DFT results

| formula | space group | theory | shear modulus [GPa] | Young's modulus [GPa] |
|---|---|---|---|---|
| rubidium hexaboride (RbB6) | Pm-3m, no. 221 | r2SCAN | 119 | 277 |